DFT (PBEsol) predicts that Cd2HgSSe2(100) (space group #44) (4.3 Å thick film) has an IP of 5.63 eV.
optB88-vdW predicts that 2H-MoS2 (space group P63/mmc) (under +1% of biaxial strain in the (0001) plane) has a theoretical widest band gap in the vicinity of the Fermi level of 0.951 eV and a theoretical HOMO-LUMO energy gap ΔE_HL of 0.951 eV.